DFT results

- first transition state in the aqueous cleavage of the Si-C bond of Si(OH)3-CH2SiH3 (a cluster model of SiC or SiCO) by HF, 1 further explicit water, etchant at 1 mol/L, dissociative path; at this point: Si-C breaks and 2 H transfers: ωB97M-V/SMD//B3LYP-D4 Si-C WBO (bond to leaving group) 0.48, IAO atomic charge at the Si centre 1.94 e, leaving-carbon IAO charge -1.09 e
- first transition state in the aqueous cleavage of the Si-C bond of Si(OH)3-CH2SiH3 (a cluster model of SiC or SiCO) by acid hydrolysis with H3O⁺, 4 further explicit waters, etchant at 1 mol/L, direct path with no adduct; at this point: H transfer: ωB97M-V/SMD//B3LYP-D4 Si-C WBO (bond to leaving group) 0.54, IAO atomic charge at the Si centre 1.92 e, leaving-carbon IAO charge -1.14 e
- the intermediate in the aqueous cleavage of the Si-C bond of Si(NH2)3-CH2SiH3 (a cluster model of SiCN) by OH⁻, 3 further explicit waters, etchant at 1 mol/L, associative path; at this point: adduct: ωB97M-V/SMD//B3LYP-D4 Si-C WBO (bond to leaving group) 0.70, IAO atomic charge at the Si centre 1.65 e, leaving-carbon IAO charge -1.09 e, new-bond Si–O Wiberg index 0.51
- intermediate in the aqueous cleavage of the Si-C bond of Si(OSiH3)(OH)2-CH3 (a cluster model of a low-k organosilicate) by acid hydrolysis with H3O⁺, 3 further explicit waters, etchant at 1 mol/L, dissociative path; at this point: with the bond broken and nothing in its place: ωB97M-V/SMD//B3LYP-D4 Si-C WBO (bond to leaving group) 0.04, IAO atomic charge at the Si centre 2.00 e, leaving-carbon IAO charge -0.70 e
- second transition state in the aqueous cleavage of the Si-C bond of Si(OH)3-CH2SiH3 (a cluster model of SiC or SiCO) by NH2O⁻, 3 further explicit waters, etchant at 1 mol/L, associative path; at this point: Si-C breaks and H transfer: ωB97M-V/SMD//B3LYP-D4 Si-C WBO (bond to leaving group) 0.18, IAO atomic charge at the Si centre 1.88 e, leaving-carbon IAO charge -1.23 e
- intermediate in the aqueous cleavage of the Si-C bond of Si(OH)3-CH2NH2 (a cluster model of a low-k film, as made or after a plasma) by HF, 3 further explicit waters, etchant at 1 mol/L, associative path; at this point: adduct: ωB97M-V/SMD//B3LYP-D4 Si-C WBO (bond to leaving group) 0.69, IAO atomic charge at the Si centre 1.83 e, leaving-carbon IAO charge -0.59 e, new-bond Si–F Wiberg index 0.46
- transition state in the aqueous cleavage of the Si-C bond of Si(CH3)2(OH)-CH3 (a cluster model of a low-k organosilicate) by HF2⁻, 3 further explicit waters, etchant at 1 mol/L, direct path with no adduct; at this point: Si-F forms, Si-C breaks and H transfer: ωB97M-V/SMD//B3LYP-D4 Si-C WBO (bond to leaving group) 0.39, IAO atomic charge at the Si centre 1.64 e, leaving-carbon IAO charge -0.93 e, Wiberg bond index of the forming Si–F bond 0.42
- intermediate in the aqueous cleavage of the Si-C bond of Si(OH)F2-CH2SiH3 (a cluster model of SiC or SiCO) by acid hydrolysis with H3O⁺, 3 further explicit waters, etchant at 1 mol/L, associative path; at this point: adduct: ωB97M-V/SMD//B3LYP-D4 (remark: a structure keeps a stray imaginary mode) Si-C WBO (bond to leaving group) 0.79, IAO atomic charge at the Si centre 1.90 e, leaving-carbon IAO charge -1.13 e